PBE0 run on AgAu3O2 (R-3m) finished: calculated band gap = 2.54 eV
LDA (VWN) run on TbH2 (terbium dihydride) (Fm-3m), biaxially strained by -2.25% in the (111) plane, cell otherwise fixed (remark: not the ground state) finished: magnetization M = 1.97 μB/atom
PBEsol+D3 run on CaSO4 (F-43m) finished: calculated smallest direct gap = 5.195 eV
SevenNet-l3i5 (machine-learned potential) run on CsSbP2 (Fd-3m) finished: arithmetic mean of the Voigt and Reuss shear moduli = 25.09 GPa, E_Hill = 70.87 GPa, c11 = 154.3 GPa, c12 = 124.5 GPa, c44 = 35.57 GPa